compound  space group  theory  elastic shear modulus [GPa]  elastic modulus (E) [GPa]
orthorhombic Na2CsSb  Pmmn, orthorhombic  r²SCAN+rVV10  7  18